Simulation summary

HSE06 hybrid DFT run on orthorhombic CuIrLaCa (Amm2) finished: N(E) within ~0.2 eV of EF = 0.496 states/eV per atom, average electron speed at the Fermi level = 4.432 10⁵ m/s, G_VRH = 28.43 GPa, E_Hill = 74.03 GPa, νH = 0.302, longitudinal wave velocity of the polycrystalline aggregate = 3.635 km s⁻¹
PBEsol+SOC run on trigonal VW3C2Si2 (P3m1) (remark: doubtful: it includes the strain energy of another functional's geometry) finished: E_f = -0.13 eV per atom